Simulation summary

PBE0-D3(BJ)/SMD//B3LYP-D4 run on aqueous-phase rupture of the Zr–N linkage in ZrF3-NHZr(OH)3, a molecular model of surface-oxidised zirconium nitride, by water alone, extra explicit H2O: 3, medium: pure water, reaction: hydrolysis (remark: this method missed its lab check; the metal has fewer neighbors than in many solids, so may react far more easily than its film; the metal may hold too few waters; ωB97M-V's barriers on metals are below measured ones; forms with a further bridge, which can be much lower, were left out) finished: Gibbs energy barrier at 25 °C (largest rise from the reactants or any minimum reached first) = 52.8 kJ/mol, log10 of the Eyring rate per bond in s⁻¹ (25 °C, in pure water) = 3.5
r²SCAN+rVV10 run on GaN (0001) face bearing NH3 on one in four first-layer Ga atoms and NH2 on all the others, once it has adsorbed 3.8 HCl/nm², surface area of 1.05 nm² per cell (remark: a rebuilt layer, which a real surface needn't reach; the polar slab has an unscreened field) finished: mean Bader charge before the modification (lifted surface Ga bonded to 1 Cl of the added atoms) = 1.69 e, mean Bader charge after the modification (lifted surface Ga bonded to 1 Cl of the added atoms) = 1.77 e
PBEsol ΔSCF on r²SCAN+rVV10 geometries run on InGaZnO4 (amorphous, 6.9 surface OH per nm²), B atom (in BCl; bonded to Cl, and to 2 O of the surface) of the adsorbed product of the step O-H* + O-BCl2* → (O)2BCl* + HCl (earlier: BCl3 binds at O-H and loses Cl as HCl), coverage = 0.86/nm2 (remark: not checked against measurements; one small patch, and a learned potential made the glass; the surface is metastable, as it has a lower form; the product may have lower forms) finished: core-level B 1s binding-energy shift (relative to B bonded to 3 Cl in gaseous BCl3) = -3.30 eV
r²SCAN on HSE06 geometries run on zinc-blende GaP (space group F-43m), N on P's site next to O on P's site, charge 0, spin 1/2, about Cs symmetry, nucleus: P with 4 Ga at 2.35 to 2.43 Å, 2.43 Å from the atom with the most spin, mean of 2 alike finished: net spin on the atom (in its Voronoi cell) = 0.071 electrons
HSE06 on r²SCAN+rVV10 geometries run on ZrO2 in the monoclinic P21/c structure, La content 6.25% of cation sites, oxygen-vacancy content 1.56% compensating and 3.12% uncompensated, per oxygen site, σ = 0, single SQS configuration, Zr30La2O61 (remark: not checked against measurements) finished: energy relative to the polar Pca21 phase = -30.9 meV per formula unit
LAK on r²SCAN geometries run on amorphous In-Zn oxide (In:Zn = 5:1), O atom (bonded to 3 In; to 4 In without the defect; 2.52 Å from the defect) at interstitial H (charge -1; as H on metal; nearest metals In at 1.7 Å, In at 2.5 Å, In at 3.1 Å, In at 3.3 Å and In at 3.4 Å) (remark: such values missed their lab check; a learned potential made the glass; usually not the lowest form at this charge; includes a lasting rearrangement of the glass) finished: quadrupole coupling C_Q of ¹⁷O = 5.01 MHz
r²SCAN run on wz-AlN with Y on 8.33% of all cation sites, added plane by plane to adjacent (0001) layers, homogeneous ferroelectric switching via the layered hexagonal (h-BN-like) state, Al44Y4N48 supercell, zero external stress (remark: not checked against measurements) finished: switching barrier = 234.1 meV per formula unit, energy of the reversed state relative to the start, with the dopants left in place = 0.0 meV per formula unit
HISS run on rhombohedral LaAlO3 (space group R-3c), H_i, μ_tot(q = 0) = 1 μB, μ_tot(q = -1) = 0 μB (remark: one charge is never the lowest (negative U); such values missed their lab check) finished: vertical emission energy if radiative (electron capture at charge 0) = 0.13 eV, vertical photoionization energy (electron release from charge -1) = 3.84 eV, vertical emission energy if radiative (hole capture at charge -1) = 2.32 eV, vertical photoionization energy (hole release from charge 0) = 6.03 eV
GGA-PBEsol run on (101) surface of α-cristobalite SiO2 with 4.9 Q³ silanols/nm², band of the O-H stretch of OH bonded to Si (one mode per cell) at the reacting site after the step O-HfCl3* + glycol → O-HfCl2(OCH2CH2OH)* + HCl (earlier: HfCl4 binds at O-H and loses Cl as HCl), in-plane cell area of 1.6 nm² (remark: not checked against measurements; another conformer than in r2SCAN+rVV10; the product may have lower forms) finished: infrared intensity (per cell, field normal to the surface) = 4.2 km/mol
rev-vdW-DF2 run on Ir(hfac)(CO)2* → Ir(CF3C(O)CC(CF3)O)(CO)2* + H* on Ir(111) with 7.4 Si atoms nm⁻² preadsorbed, 1.61 nm² cell, hfac: hexafluoroacetylacetonate (remark: the surface itself rearranges) finished: C-H distance in the transition state (breaking bond) = 1.81 Å, magnitude of the transition state's imaginary frequency (rigid slab) = 1287 cm-1, net Bader charge on the adsorbate in the transition state = -2.76 e, zero-point correction to the forward barrier = -0.22 eV
PBEsol ΔSCF on r²SCAN+rVV10 geometries run on clean cubic TaN(100) in a distorted geometry, C atom (bonded to 3 H and Pt; C-Pt 2.12 Å) of intact adsorbed Pt(MeCp)Me3, coverage = 0.65/nm2 (remark: not checked against measurements; the thin slab distorts; the surface is metastable, as it has a lower form; partly dissociated, with a bond stretched by over 18%; the slab is probably too thin, so it may be 0.4 eV off) finished: core-level C 1s binding-energy shift (relative to C bonded to 3 H and Pt in gaseous Pt(MeCp)Me3, after adding the adsorbate-free surface's work function) = -2.03 eV
HSE06 run on 4H-SiC, complex of a native carbon interstitial and a vanadium-for-silicon substitution, 4H polytype, charge 0, spin 1/2, on the quasi-cubic site of Si, about Cs symmetry, nucleus: C with 1 C at 1.34 Å, 1 Si at 1.75 Å and 1 V at 1.87 Å, part of the defect, 1.87 Å from the atom with the most spin finished: isotropic ¹³C hyperfine coupling a = -6.13 MHz, axial ¹³C hyperfine coupling b (A∥ = a + 2b) = 7.95 MHz, net spin on the atom (in its Voronoi cell) = 0.086 electrons, net p spin on the atom (in its PAW sphere) = 0.033 electrons
r²SCAN ΔSCF run on amorphous In-Ga-Zn-O (In:Ga:Zn = 2:3:1), Ga atom (neighbours O at 1.82, 1.82, 1.84 and 1.93 Å; nearest metal Ga at 3.27 Å; 2.44 Å from the defect) at interstitial H (charge +1; as a hydroxyl; nearest metals Ga at 2.4 Å, Ga at 2.7 Å, Ga at 2.7 Å, Ga at 3.4 Å and In at 3.5 Å) (remark: not checked against measurements; a learned potential made the glass; without the cell's charged background, about 0.2 eV higher per unit of positive charge) finished: core-level Ga 2p binding-energy shift (relative to its element's mean in the defect-free film) = 0.22 eV
rev-vdW-DF2 run on the reaction Mo(cyclo[CCHCHCHCH])(Cp)* → Mo(Cp)* + cyclo[CCHCHCHCH]* on Mo/Si-terminated tetragonal MoSi2(110) (remark: this method puts whole depositions too far uphill; an adsorbate's ring lies on the surface, and has nearly left its metal) finished: reaction energy (each species adsorbed separately) = 0.27 eV
rev-vdW-DF2 run on Si-terminated NbSi2(10-12) with subsurface interstitial N, adsorbate density 9.8 N nm⁻² (10/cell), lowest-energy subsurface position of the weakest-bound atom for depths down to 2.15 Å, remaining adsorbates on the surface (remark: the layer reconstructs the surface, and other reconstructions may be lower) finished: largest displacement of a host atom (in the cell, from all its N atoms together) = 1.07 Å, strain energy of the host lattice (in the cell, from all its N atoms together) = 6.64 eV
PBEsol on HSE06 geometries run on beta-Si3N4 (space group P63/m), Al_Si-Al_Si complex, charge -1, spin 1/2, about Cs symmetry, nucleus: Al with 4 N at 1.81 to 1.87 Å, part of the defect, 1.87 Å from the atom with the most spin, mean of 2 alike finished: quadrupole coupling eQVzz/h of ²⁷Al = 3.78 MHz, net spin on the atom (in its Voronoi cell) = 0.001 electrons
binary-encounter-Bethe (BEB) theory on G0W0 levels//ωB97X-D3(BJ) run on gaseous BCl(NH2)2, name: diaminochloroborane (remark: not checked against measurements) finished: electron-impact ionization rate coefficient (Maxwellian electrons, kT = 2 eV) = 2.4e-16 m³/s, electron-impact ionization rate coefficient (Maxwellian electrons, kT = 3 eV) = 2.1e-15 m³/s, electron-impact ionization rate coefficient (Maxwellian electrons, kT = 5 eV) = 1.4e-14 m³/s, electron-impact ionization rate coefficient (Maxwellian electrons, kT = 10 eV) = 7.4e-14 m³/s
harmonic transition-state theory on optB88-vdW//rev-vdW-DF2 run on TiCl4* + Si* → SiCl* + TiCl3* on Ti5Si3(0001) (mixed Si/Ti termination) (remark: the same calculation in rev-vdW-DF2 missed its lab check on barriers; the program warned about an electronic state; only an estimate, as no saddle converged) finished: log10 of the forward rate constant in s⁻¹ (200 °C, per site at unit coverages) = 5.8, log10 of the forward rate constant in s⁻¹ (300 °C, per site at unit coverages) = 7.1, log10 of the forward rate constant in s⁻¹ (400 °C, per site at unit coverages) = 8.0, log10 of the backward rate constant in s⁻¹ (300 °C, per site at unit coverages) = 0.1
TASK on r²SCAN geometries run on hexagonal wurtzite CdSe (P6₃mc) containing 2.4×10²⁰ Al per cm³ on Cd sites, 1.39% of them, periodically repeated neutral impurity, at the pure host's r2SCAN+rVV10 lattice constants, SOC not included (remark: not checked against measurements) finished: Fermi level above the conduction band edge = 0.679 eV
LAK on r²SCAN geometries run on amorphous In-Ga-Zn-O (In:Ga:Zn = 3:1:1), O atom (bonded to 3 In and 1 Zn; 2.65 Å from the defect) at an O vacancy holding one H (charge +1; as H on metal; the missing O was bonded to 2 In, 1 Ga and 1 Zn; nearest metals Ga at 1.8 Å, Zn at 2.3 Å, In at 2.6 Å, In at 2.9 Å and In at 3.1 Å) (remark: such values missed their lab check; a learned potential made the glass) finished: quadrupole coupling C_Q of ¹⁷O = 3.09 MHz
HSE06 run on V_Si(H)_2 complex in the near-interface region of HfSiO4 on Si(001), interface 1 (HfSiO4 on the upper Si(001) face), 3.1 Å into the Si (remark: one site in one model; includes a wider rearrangement of the stack; the defect moves or rebonds away from this site; not checked against measurements) finished: passivation reaction energy (negative if exothermic) exchanging atoms with H2 molecules (Fermi level at mid-gap of Si) = -0.50 eV
r²SCAN ΔSCF on r²SCAN+rVV10 geometries run on monoclinic HfO2(-111) fluorinated to 18.3 F atoms/nm², N atom (bonded to 2 C and Hf; one of 3 alike) of intact adsorbed Hf(NEtMe)4, coverage = 0.76/nm2 (remark: its lab check passed, but had no case like this; the surface is metastable, as it has a lower form; a bond of the surface opens) finished: core-level N 1s binding energy (from the vacuum level of the adsorbate-free surface, calibrated to one measured line) = 403.71 eV
r²SCAN+rVV10 run on free-standing (010) slab of monoclinic (P21/c) Hf0.5Zr0.5O2 with 5 cation layers, Hf and Zr alternating from plane to plane, clean and uncapped (remark: not checked against measurements) finished: effective coordination number in cation layer 1 (counted from the surface, mean of both faces) = 5.25, effective coordination number in cation layer 2 (counted from the surface, mean of both faces) = 6.5, effective coordination number in cation layer 3 (counted from the surface, mean of both faces) = 6.6
HSE06 run on C interstitial near the nitrided SiO2/4H-SiC interface on the polar faces, 5.6 Å into the amorphous SiO2 from interface 2, the C face, (000-1), of 4H-SiC against nitrided SiO2, bonded to 2 O + 1 Si at charge +2, bonded to 1 O + 2 Si at charge -2, Fermi level at the VBM of 4H-SiC, against graphite (remark: one site in one model; includes a wider rearrangement of the stack; not checked against measurements) finished: formation energy (charge 0) = 4.24 eV